DFT results

compound & space group & functional & ⟨ε2^inter⟩ (800–2500 nm) \\
\hline
AgCa₄Sn₃ & P4/mmm & r2SCAN & 30 \\
La2Ni7Al12 & P-6 & r2SCAN & 38 \\
MgNY₃ & R3̄c & r2SCAN & 20 \\
RaSe₂Te & Pm & r2SCAN+rVV10 & 20 \\
CMgMnY₂ & P4/mmm & r2SCAN & 30 \\
AgCu₄Pd₄ & P1̄ & r2SCAN & 33 \\
AsAu₃Ba₂ & Fmmm & r2SCAN & 18 \\
Ag8ZnGa2 & C2/m & r2SCAN & 40 \\
CaPd₉Sb₂ & P4/mmm & r2SCAN & 45 \\
Ir₃PdZr₄ & Pm & r2SCAN & 36 \\
IrPdZr₂ & Amm2 & r2SCAN & 38 \\
BaCaCuTe₃ & Cmcm & r2SCAN+rVV10 & 9.1 \\
GaSc₃ & Immm & r2SCAN & 31 \\
Nb₃Ru₄Sc & Pmmm & r2SCAN & 35 \\
Ta2MoS6 & C2/m & r2SCAN+rVV10 & 6.6 \\
CaPdSn₂ & P2₁/m & r2SCAN & 21 \\
DyPdSn & Pnma & r2SCAN & 19 \\
Au₅MgZn & P4/mmm & r2SCAN & 39 \\
Co3Pt5 & P4/mmm & r2SCAN & 49 \\
MgCo4Ga11 & P2/m & r2SCAN & 19 \\
GaGe₃Se₄Y₈ & R3̄m & r2SCAN+rVV10 & 17 \\
As₄CoPd & P2/m & r2SCAN & 18 \\
CuPdPt₆ & P4/mmm & r2SCAN & 73 \\
Ca₂Ge₄IrPt & Amm2 & r2SCAN & 24 \\
GeLuTi & P4/nmm & r2SCAN & 20 \\
CsCl-type AlY & - & r2SCAN & 19 \\
Au₂BiPd₃ & Cmmm & r2SCAN & 41 \\
CaMnCoC2 & I-4m2 & r2SCAN & 19 \\
InRh₂Sn & P4/mmm & r2SCAN & 15 \\
AlRhTi & P6̄2m & r2SCAN & 37 \\
trigonal iridium ditelluride & - & r2SCAN+rVV10 & 22 \\
CoFe₂Mn & I4/mmm & r2SCAN & 25 \\